Calculated properties

1. BO adsorbed on Ru(10-15): optB88-vdW//rev-vdW-DF2 (remark: the same calculation in rev-vdW-DF2 missed its lab check) reaction energy to form it from the gases BH<sub>3</sub>, H<sub>2</sub>O and H<sub>2</sub> -3.04 eV
2. OH-covered amorphous SiO<sub>2</sub> (4.1 nm⁻²), etch step (*O)3Si(OH) + HF(g) + MeOH(g) → (*O)3SiF + CH3OH(g) + H2O(g) (HF replacing OH, with MeOH as the proton's relay), one Si at the site coordinated before the step to O at 1.59, 1.61, 1.64 and 1.65 Å, 1.45 nm² simulation cell: ωB97M-V//r²SCAN+rVV10 with a CCSD(T) cluster correction (remark: not checked against measurements; a better way to the gas may need less; one patch of a glass that a learned potential made; one site of one small amorphous model; the surface is metastable, as it has a lower form) desorption energy of the two gaseous products together 0.79 eV
3. fluorinated β-Ga<sub>2</sub>O<sub>3</sub>(010), θ(F) = 11.6 nm⁻², reaction Ga(CO)* + CO(g) → Ga(CO)2* at a top Ga atom (originally bonded to 3 F and 2 O), 1.37 nm² surface cell: HSE06-D3(BJ)//r²SCAN+rVV10 (remark: not checked against measurements; a state may be metastable; the surface is metastable, as it has a lower form) ΔE<sub>rxn</sub> for the ligand-uptake step 0.29 eV
4. CaPdIn<sub>4</sub> [No. 63], after r2SCAN structural relaxation, unit cell with a < c < b: r²SCAN + Boltzmann transport with a constant mean free path (remark: not checked against measurements) orbital magnetoresistance with the field perpendicular to the current (three-axis average, field × mean free path = 100 T nm) 3.3 %, orbital magnetoresistance with the field perpendicular to the current (three-axis average, field × mean free path = 1000 T nm) 69 %, longitudinal orbital magnetoresistance Δρ/ρ at Bℓ = 100 T nm, averaged over three axes 1.3 %, longitudinal orbital magnetoresistance Δρ/ρ at Bℓ = 1000 T nm, averaged over three axes 19 %
5. Ruddlesden-Popper Sr<sub>3</sub>Ti<sub>2</sub>O<sub>7</sub> with Sr-site Ba substitution (x = 4/2 per formula unit), lowest arrangement found, stress-free, space group I4/mmm, the ideal Ruddlesden-Popper cell's axes a ≤ b, single domain at 0 K and fixed strain: LDA (remark: the same calculation in r2SCAN+rVV10 missed its lab check; functionals disagree on whether it's polar) secant permittivity along b between ±1 MV/cm 171, b-axis polarization induced by an electric field of 1 MV/cm 15.08 μC/cm2, energy stored per unit volume in a 1 MV/cm field parallel to b 4.64 J/cm³
6. Pt7Cu [Fm-3m], averaged over orientations, single crystal with fully diffuse surfaces: r²SCAN + a Boltzmann size-effect model (remark: not checked against measurements; its bulk resistivity comes from a calculation that missed its lab check) resistivity at 295 K for a film thickness of 5 nm 15.3 μΩ·cm, resistivity at 295 K for a film thickness of 10 nm 12.6 μΩ·cm, resistivity at 295 K for a film thickness of 20 nm 11.1 μΩ·cm, resistivity at 295 K for a film thickness of 50 nm 10.3 μΩ·cm
7. single H<sub>2</sub>S molecule on a suspended graphene membrane with a nanopore left by one missing six-membered ring and 6 oxygen atoms replacing the rim carbons, transition-state structure for through-plane transport: r²SCAN+rVV10 (remark: within the noise) harmonic vibrational wavenumber ν̃ of the guest, 8th highest mode, host atoms frozen 93 1/cm
8. amorphous TiO<sub>2</sub> with 4.1×10¹⁴ OH/cm², reaction Hf(MeCp)2Me(OMe) → Hf(MeCp)2(OMe)* + Me* (Hf(MeCp)2Me(OMe) = methoxo(methyl)bis(methylcyclopentadienyl)hafnium), 1.46 nm² supercell: HSE06-D3(BJ)//r²SCAN+rVV10 (remark: not checked against measurements; one patch of a glass that a learned potential made) energy change from isolated reactants to adsorbed products, surface annealed -1.77 eV
9. GaAs (F-43m) with Sn on 3.7% of the Ga sites (8.1×10²⁰ cm⁻³), periodic array of neutral dopants, at the undoped r2SCAN lattice, no spin-orbit coupling: r²SCAN (remark: the same calculation in HSE06 missed its lab check; the sampled k-points may miss some valleys) optical gap widening in a charged cell of the undoped host with as many extra electrons and a uniform positive background 0.814 eV, Drude effective mass of the pure host with as many conduction electrons on a homogeneous positive background 0.204 mₑ, unscreened free-carrier plasma energy of the undoped crystal with as many electrons and a uniform neutralising background 2.35 eV
10. Sn on In's site with added H near the interface of amorphous HfO2 on amorphous In2O3, 0.3 Å into the amorphous In2O3 from interface 1: r²SCAN (remark: one site in one model; not checked against measurements) H binding energy at fixed charge state q = +1 (free-atom reference, positive = bound) 1.77 eV
11. second transition state for Si–O bond breaking in SiO<sub>2</sub> wet etching by aqueous F⁻ (cluster model Si(OSiH<sub>3</sub>)F<sub>2</sub>-OSiH<sub>3</sub>), 3 further explicit waters, etchant at 1 mol/L, associative path; at this point: Si-O forms: ωB97M-V/SMD//B3LYP-D4 bond order (Wiberg) of the Si–O linkage to the departing fragment 0.65, intrinsic atomic orbital partial charge on the central silicon atom 1.97 e, IAO partial charge of the leaving oxygen atom -1.03 e, bond order (Wiberg) of the nascent Si–O bond 0.09
12. initially clean amorphous HfO<sub>2</sub> after adsorption of 15.1 HCl/nm², reaction HCl(g) → HCl(surface, split or whole), 1.20 nm² surface cell: rev-vdW-DF2//r²SCAN+rVV10 (remark: not checked against measurements; a rebuilt layer, which a real surface needn't reach; one patch of a glass that a learned potential made) integral reaction energy at this coverage, averaged from zero coverage -0.90 eV, mean energy change of the reaction on going from 10.0 nm⁻² to this coverage -0.67 eV
13. formation of NH<sub>3</sub> and InBrCl<sub>2</sub>(H<sub>2</sub>O) from HBr and InCl<sub>2</sub>(NH<sub>2</sub>)(H<sub>2</sub>O) in aqueous solution, non-ionized species at 1 mol·L⁻¹ in pure water, solvent not modeled explicitly: ωB97M-V/SMD//B3LYP-D4 (remark: checked against only a few measurements) change in Gibbs energy on reaction at 25 °C -51.7 kJ mol⁻¹, electronic energy of reaction -59.6 kJ mol⁻¹
14. (2×1)-reconstructed Si(100) surface with one Si–OH and one Si–H per dimer, all Si–OH on the same side of the row, reacted CF2 (turned into CHF2 (with H from the slab, on O)), θ = 0.85 nm⁻²: r²SCAN on r²SCAN+rVV10 geometries (remark: other products may be lower) E<sub>vac</sub>(with adsorbate) − E<sub>vac</sub>(without adsorbate) 0.49 eV
15. adsorbed HfI<sub>4</sub> on clean RuAl(110), molecular adsorbate, areal density 1.00 nm⁻²: r²SCAN+rVV10 (remark: partly dissociated, with a bond stretched by over 18%) Bader charge on the adsorbate (net, positive for electron loss) -0.34 e, work function shift upon adsorption -0.58 eV
16. the reaction SiH2SiH2* → 2 SiH2* on Si-terminated IrSi(011) (axes b < a < c): harmonic transition-state theory on r²SCAN+rVV10//rev-vdW-DF2 (remark: the same calculation in rev-vdW-DF2 missed its lab check on barriers) 300 °C reverse rate constant per site at unit coverages, log10(k/s⁻¹) -0.2